## MnZn₃ (space group P6₃/mmc, No. 194)
r2SCAN results
main component V_zz of the EFG tensor at Mn: 0.91 ×10²¹ V/m²
EFG asymmetry (Mn): 0.00
absolute value of the nuclear quadrupole coupling constant of manganese: 7.25 MHz
highest zero-field quadrupole resonance frequency of the Mn nuclei: 2.18 MHz
main component V_zz of the EFG tensor at Zn: 2.11 ×10²¹ V/m²
EFG asymmetry (Zn): 0.45

## Ca2MnRh4Ge3 (space group P-4m2)
r2SCAN results
main component V_zz of the EFG tensor at Ca: 0.60 ×10²¹ V/m²
EFG asymmetry (Ca): 0.27
absolute value of the nuclear quadrupole coupling constant of calcium: 0.594 MHz
highest zero-field quadrupole resonance frequency of the Ca nuclei: 0.126 MHz
main component V_zz of the EFG tensor at Mn: 1.47 ×10²¹ V/m²
EFG asymmetry (Mn): 0.00

## In₈SnBi₆ (space group R3̄, No. 148)
r²SCAN+rVV10 results
main component V_zz of the EFG tensor at Sn: 4.37 ×10²¹ V/m²
EFG asymmetry (Sn): 0.00
main component V_zz of the EFG tensor at Bi: 32.8 ×10²¹ V/m²
EFG asymmetry (Bi): 0.13
absolute value of the nuclear quadrupole coupling constant of bismuth: 335 MHz
highest zero-field quadrupole resonance frequency of the Bi nuclei: 55.7 MHz

## La₄RhPTe₂ (space group P2/m, No. 10)
r²SCAN+rVV10 results
main component V_zz of the EFG tensor at Rh: 12.7 ×10²¹ V/m²
EFG asymmetry (Rh): 0.05
main component V_zz of the EFG tensor at P: -1.57 ×10²¹ V/m²
EFG asymmetry (P): 0.41

## YCuW2O8 (space group P2/c)
r2SCAN results
main component V_zz of the EFG tensor at W: 22.2 ×10²¹ V/m²
EFG asymmetry (W): 0.89

## LaRhSb (space group I4₁md, No. 109)
r²SCAN+rVV10 results
main component V_zz of the EFG tensor at Sb: 3.35 ×10²¹ V/m²
EFG asymmetry (Sb): 0.77
absolute value of the nuclear quadrupole coupling constant of antimony: 43.9 MHz
highest zero-field quadrupole resonance frequency of the Sb nuclei: 12.1 MHz

## Na2NiO2 (space group Cmc21)
r²SCAN+U results
main component V_zz of the EFG tensor at Ni: -18.6 ×10²¹ V/m²
EFG asymmetry (Ni): 0.07
absolute value of the nuclear quadrupole coupling constant of nickel: 72.9 MHz
highest zero-field quadrupole resonance frequency of the Ni nuclei: 36.5 MHz

## Pd₂US₄ (space group I4₁/a, No. 88)
r2SCAN results
main component V_zz of the EFG tensor at S: -7.56 ×10²¹ V/m²
EFG asymmetry (S): 0.81
absolute value of the nuclear quadrupole coupling constant of sulfur: 12.7 MHz
highest zero-field quadrupole resonance frequency of the S nuclei: 7.00 MHz

## NaV₆O₁₁ (space group Cmc2₁, No. 36)
r²SCAN+U results
main component V_zz of the EFG tensor at Na: -0.47 ×10²¹ V/m²
EFG asymmetry (Na): 0.25
absolute value of the nuclear quadrupole coupling constant of sodium: 1.17 MHz
highest zero-field quadrupole resonance frequency of the Na nuclei: 0.593 MHz

## NbV₃Ga₂ (space group C2/m, No. 12)
r2SCAN results
main component V_zz of the EFG tensor at Nb: 7.74 ×10²¹ V/m²
EFG asymmetry (Nb): 0.69
absolute value of the nuclear quadrupole coupling constant of niobium: 59.9 MHz
highest zero-field quadrupole resonance frequency of the Nb nuclei: 9.59 MHz

## V₂MoGe₆ (space group C222, No. 21)
r2SCAN results
main component V_zz of the EFG tensor at V: 0.89 ×10²¹ V/m²
EFG asymmetry (V): 0.36
absolute value of the nuclear quadrupole coupling constant of vanadium: 1.12 MHz
highest zero-field quadrupole resonance frequency of the V nuclei: 0.236 MHz
main component V_zz of the EFG tensor at Mo: -1.33 ×10²¹ V/m²
EFG asymmetry (Mo): 0.67

## Li4PbNiO6 (space group C2)
r²SCAN+U results
main component V_zz of the EFG tensor at Pb: 14.2 ×10²¹ V/m²
EFG asymmetry (Pb): 0.02
main component V_zz of the EFG tensor at Ni: -0.37 ×10²¹ V/m²
EFG asymmetry (Ni): 0.61
absolute value of the nuclear quadrupole coupling constant of nickel: 1.44 MHz
highest zero-field quadrupole resonance frequency of the Ni nuclei: 0.765 MHz

## Pb₂MnAlS₅ (space group Cmc2₁, No. 36)
r2SCAN results
main component V_zz of the EFG tensor at Mn: 1.96 ×10²¹ V/m²
EFG asymmetry (Mn): 0.23
absolute value of the nuclear quadrupole coupling constant of manganese: 15.6 MHz
highest zero-field quadrupole resonance frequency of the Mn nuclei: 4.65 MHz
main component V_zz of the EFG tensor at Al: -0.81 ×10²¹ V/m²
EFG asymmetry (Al): 0.70

## C₇H₃KN₂O₆ (space group C2/c, No. 15)
r²SCAN+rVV10 results
main component V_zz of the EFG tensor at K: 2.70 ×10²¹ V/m²
EFG asymmetry (K): 0.40
absolute value of the nuclear quadrupole coupling constant of potassium: 3.94 MHz
highest zero-field quadrupole resonance frequency of the K nuclei: 2.02 MHz
main component V_zz of the EFG tensor at N: -2.40 ×10²¹ V/m²
EFG asymmetry (N): 0.05

## Zr₃Ga₂ (space group P4/mbm, No. 127)
r2SCAN results
main component V_zz of the EFG tensor at Ga: -3.38 ×10²¹ V/m²
EFG asymmetry (Ga): 0.33
absolute value of the nuclear quadrupole coupling constant of gallium: 14.0 MHz
highest zero-field quadrupole resonance frequency of the Ga nuclei: 7.12 MHz

## MgBr₂·H₂O (space group Pnma, No. 62)
r²SCAN+rVV10 results
main component V_zz of the EFG tensor at Mg: -1.35 ×10²¹ V/m²
EFG asymmetry (Mg): 0.17
absolute value of the nuclear quadrupole coupling constant of magnesium: 6.50 MHz
highest zero-field quadrupole resonance frequency of the Mg nuclei: 1.94 MHz
main component V_zz of the EFG tensor at O: -15.9 ×10²¹ V/m²
EFG asymmetry (O): 0.65

## ThCu₂Si₂ (space group I4/mmm, No. 139)
r2SCAN results
main component V_zz of the EFG tensor at Th: 6.42 ×10²¹ V/m²
EFG asymmetry (Th): 0.00
absolute value of the nuclear quadrupole coupling constant of thorium: 483 MHz
highest zero-field quadrupole resonance frequency of the Th nuclei: 145 MHz
main component V_zz of the EFG tensor at Cu: -1.77 ×10²¹ V/m²
EFG asymmetry (Cu): 0.00

## RbSbSeO₆ (space group P312, No. 149)
r2SCAN results
main component V_zz of the EFG tensor at Rb: -7.63 ×10²¹ V/m²
EFG asymmetry (Rb): 0.00
absolute value of the nuclear quadrupole coupling constant of rubidium: 24.6 MHz
highest zero-field quadrupole resonance frequency of the Rb nuclei: 12.3 MHz
main component V_zz of the EFG tensor at Sb: 6.28 ×10²¹ V/m²
EFG asymmetry (Sb): 0.00

## Sc₃Zr₂Zn (space group P4/mmm, No. 123)
r2SCAN results
main component V_zz of the EFG tensor at Zr: -0.94 ×10²¹ V/m²
EFG asymmetry (Zr): 0.00
absolute value of the nuclear quadrupole coupling constant of zirconium: 4.02 MHz
highest zero-field quadrupole resonance frequency of the Zr nuclei: 1.21 MHz
main component V_zz of the EFG tensor at Zn: -2.03 ×10²¹ V/m²
EFG asymmetry (Zn): 0.00

## TiCuGeAs (space group P4/nmm)
r2SCAN results
main component V_zz of the EFG tensor at As: 9.53 ×10²¹ V/m²
EFG asymmetry (As): 0.00
absolute value of the nuclear quadrupole coupling constant of arsenic: 71.6 MHz
highest zero-field quadrupole resonance frequency of the As nuclei: 35.8 MHz

## Rb3MnS3 (space group P21/c)
r²SCAN+rVV10 results
main component V_zz of the EFG tensor at Mn: -1.14 ×10²¹ V/m²
EFG asymmetry (Mn): 0.21
absolute value of the nuclear quadrupole coupling constant of manganese: 9.09 MHz
highest zero-field quadrupole resonance frequency of the Mn nuclei: 2.70 MHz

## Tl₃SeAt (space group R3̄m, No. 166)
r²SCAN+rVV10 results
main component V_zz of the EFG tensor at Tl: -22.5 ×10²¹ V/m²
EFG asymmetry (Tl): 0.90
main component V_zz of the EFG tensor at Se: 5.66 ×10²¹ V/m²
EFG asymmetry (Se): 0.00
main component V_zz of the EFG tensor at At: -29.7 ×10²¹ V/m²
EFG asymmetry (At): 0.00

## CoIn₂Sn (space group Cmcm, No. 63)
r2SCAN results
main component V_zz of the EFG tensor at Co: 2.23 ×10²¹ V/m²
EFG asymmetry (Co): 0.63
absolute value of the nuclear quadrupole coupling constant of cobalt: 22.7 MHz
highest zero-field quadrupole resonance frequency of the Co nuclei: 4.66 MHz
main component V_zz of the EFG tensor at In: 15.5 ×10²¹ V/m²
EFG asymmetry (In): 0.92

## Ac₂Ni₂Br (space group R3̄m, No. 166)
r²SCAN+rVV10 results
main component V_zz of the EFG tensor at Br: 4.01 ×10²¹ V/m²
EFG asymmetry (Br): 0.00
absolute value of the nuclear quadrupole coupling constant of bromine: 29.9 MHz
highest zero-field quadrupole resonance frequency of the Br nuclei: 15.0 MHz

## La3Ni7Pd2 (space group R-3m)
r2SCAN results
main component V_zz of the EFG tensor at Pd: -9.20 ×10²¹ V/m²
EFG asymmetry (Pd): 0.00
absolute value of the nuclear quadrupole coupling constant of palladium: 147 MHz
highest zero-field quadrupole resonance frequency of the Pd nuclei: 44.1 MHz

## ordered SnSe₀.₇₅S₀.₂₅ (space group P2/c, No. 13)
r²SCAN+rVV10 results
main component V_zz of the EFG tensor at S: -0.39 ×10²¹ V/m²
EFG asymmetry (S): 0.81
absolute value of the nuclear quadrupole coupling constant of sulfur: 0.647 MHz
highest zero-field quadrupole resonance frequency of the S nuclei: 0.357 MHz

## RuSbS (space group P2₁/c, No. 14)
r2SCAN results
main component V_zz of the EFG tensor at Ru: -7.47 ×10²¹ V/m²
EFG asymmetry (Ru): 0.08
absolute value of the nuclear quadrupole coupling constant of ruthenium: 83.1 MHz
highest zero-field quadrupole resonance frequency of the Ru nuclei: 24.9 MHz
main component V_zz of the EFG tensor at Sb: 38.5 ×10²¹ V/m²
EFG asymmetry (Sb): 0.16

## Th₆Sb₃AsP₂ (space group C2/m, No. 12)
r²SCAN+rVV10 results
main component V_zz of the EFG tensor at As: 0.64 ×10²¹ V/m²
EFG asymmetry (As): 0.66
absolute value of the nuclear quadrupole coupling constant of arsenic: 4.78 MHz
highest zero-field quadrupole resonance frequency of the As nuclei: 2.56 MHz
main component V_zz of the EFG tensor at P: 0.16 ×10²¹ V/m²
EFG asymmetry (P): 0.27

## Y₂PtAl₆Si₄ (space group R3̄m, No. 166)
r2SCAN results
main component V_zz of the EFG tensor at Y: 0.31 ×10²¹ V/m²
EFG asymmetry (Y): 0.00

## TlAlV2O8 (space group C2/m)
r2SCAN results
main component V_zz of the EFG tensor at V: 1.43 ×10²¹ V/m²
EFG asymmetry (V): 0.73
absolute value of the nuclear quadrupole coupling constant of vanadium: 1.80 MHz
highest zero-field quadrupole resonance frequency of the V nuclei: 0.364 MHz

## RbAg2Zn2Br7 (space group R32)
r²SCAN+rVV10 results
main component V_zz of the EFG tensor at Rb: -3.86 ×10²¹ V/m²
EFG asymmetry (Rb): 0.00
absolute value of the nuclear quadrupole coupling constant of rubidium: 12.4 MHz
highest zero-field quadrupole resonance frequency of the Rb nuclei: 6.22 MHz
main component V_zz of the EFG tensor at Ag: 14.5 ×10²¹ V/m²
EFG asymmetry (Ag): 0.00

## ordered LaPdSb₀.₅As₀.₅ (space group P6̄m2, No. 187)
r2SCAN results
main component V_zz of the EFG tensor at La: 0.18 ×10²¹ V/m²
EFG asymmetry (La): 0.00
absolute value of the nuclear quadrupole coupling constant of lanthanum: 0.888 MHz
highest zero-field quadrupole resonance frequency of the La nuclei: 0.190 MHz
main component V_zz of the EFG tensor at Sb: -6.07 ×10²¹ V/m²
EFG asymmetry (Sb): 0.00